HfW2TiO8 [Cmm2, orthorhombic], ε_biax = -1.5% in the (001) plane by DFT (PBE) => electronic DOS in a window of about ±0.4 eV centered on the Fermi energy 0.490 states/eV per atom, total energy per atom referenced to zero strain 5.504 meV atom⁻¹, mean in-plane stress (negative in compression) -4.696 GPa
NbW3Se8 [Imm2, orthorhombic], P = 4 GPa by GFN1-xTB (tight binding) => electronic DOS in a window of about ±0.4 eV centered on the Fermi energy 0.304 states/eV per atom
FePt2Ni9 [P4/mmm, tetragonal], ε_biax = +3% in the (110) plane by LAK => electronic DOS in a window of about ±0.4 eV centered on the Fermi energy 0.734 states/eV per atom, DOS spin polarization near E_F -64.22 %, maximum local spin moment 3.231 μ_B
Ga2ScB3P6 [P3m1] by rev-vdW-DF2 => electronic DOS in a window of about ±0.4 eV centered on the Fermi energy 0.316 states/eV per atom
Mo4AlC3 [P63/mmc, hexagonal], under uniaxial strain of -1.5% in the [11-20] direction by r2SCAN meta-GGA => electronic DOS in a window of about ±0.4 eV centered on the Fermi energy 0.631 states/eV per atom, total energy per atom referenced to zero strain 2.513 meV atom⁻¹, uniaxial stress (tension positive) -4.487 GPa
Hf2W2AlC3 [P-3m1] by rSCAN => electronic DOS in a window of about ±0.4 eV centered on the Fermi energy 0.310 states/eV per atom
RhCoCu4Al6 [P2/m, monoclinic] by DFT (PBEsol) => electronic DOS in a window of about ±0.4 eV centered on the Fermi energy 0.343 states/eV per atom
WRu3O8 [Pmmm, orthorhombic], (001) in-plane biaxial strain of +1%, no out-of-plane cell relaxation by DFT (PBEsol) => electronic DOS in a window of about ±0.4 eV centered on the Fermi energy 0.755 states/eV per atom, total energy per atom referenced to zero strain 4.250 meV atom⁻¹, mean in-plane stress (negative in compression) 6.894 GPa
Ni11Ge2Te4 [P4mm, tetragonal], P = 8 GPa by rVV10 => electronic DOS in a window of about ±0.4 eV centered on the Fermi energy 0.663 states/eV per atom
Ti6TaVC4 [Cm, monoclinic], P = 9 GPa by DFT (PBEsol) => electronic DOS in a window of about ±0.4 eV centered on the Fermi energy 0.613 states/eV per atom
TiNbO4 [Pmn21], +2.4% biaxial strain in the (100) plane by DFT (PBE) (remark: doubtful) => electronic DOS in a window of about ±0.4 eV centered on the Fermi energy 0.372 states/eV per atom
Co2Si-type Ni2Ge, under +4.5% shear between [010] and [001] by DFT (PBE) (remark: doubtful: the average over energy may be far from the value at the Fermi level itself, and can even change the other way) => electronic DOS in a window of about ±0.4 eV centered on the Fermi energy 0.485 states/eV per atom